First-principles data

Cu2ZnGeS4 (CZGS) (space group Ama2) was studied in PBEsol, where its enthalpy of formation equals -0.40 eV per atom.

Within r2SCAN+D4, CBrN (space group R3m) (remark: doubtful) is found to have an average electron effective mass of 1.26 m_0.

RhCu7 (space group Fm-3m) (under biaxial strain of +2% in the (001) plane, other dimensions fixed) was studied in HSE06, where its calculated band-gap energy equals 0.00 eV.

C4OS5 (space group Pc) was studied in r2SCAN+D4, where its average electron effective mass equals 1.54 m_0.

C10H24Cu2N4O8 (space group P-1) (under 2 GPa) was studied in HISS (remark: not the ground state; doubtful: the k-points may have missed a band edge, or a crossing of bands), where its average electron effective mass equals 6.43 m_0.

Within PBEsol, HgZn4S2Te3 (space group Cm) is found to have a direction-averaged hole mass m_h (harmonic mean) of 0.156 m_0.

InGaTe2 (space group I4/mcm) was studied in PBEsol0 (remark: doubtful: it includes the strain energy of another functional's geometry), where its energy difference ΔE with respect to the I222 phase equals -45.69 meV per atom.

Hg3Cd5S7Se (space group P3m1) was studied in PET-MAD-S 1.6 (machine-learned potential) (remark: without LO-TO splitting), where its highest optical phonon frequency at Γ equals 290 1/cm.